First-principles data

## clean Ru(0001) slab versus a β-Si3N4(0001) slab with mixed termination (6.0 OH + 6.0 NH per nm²), initial uptake of tricarbonyl(trimethylenemethane)ruthenium with no inhibitor, 10 Pa precursor partial pressure
transition-state theory on r2SCAN+rVV10 (no better than guessing on published processes) results
remark: this method missed its lab check on sticking probabilities; first steps on ideal surfaces, not a film's selectivity; the limits are for a further step that takes 1 s or no time; the slab has a lower form; this approach missed its lab check on selectivity; uptake on Ru(0001) may be too high; uptake on hydroxylated Si3N4 may be too low
lower bound on log₁₀(r_Ru(0001)/r_Si3N4) for hydroxylated Si3N4 at 350 °C: 11.5
upper bound on log10 of the Ru(0001):hydroxylated Si3N4 uptake-rate ratio at 350 °C: 13.9